{"compound": "tetragonal HfAl2Si", "space_group": "#139", "method": "DFT-r2SCAN", "energy of formation [eV per atom]": -0.4}
{"compound": "trigonal Ta2CSe2", "space_group": "#164", "method": "r2SCAN+D4", "energy of formation [eV per atom]": -0.9}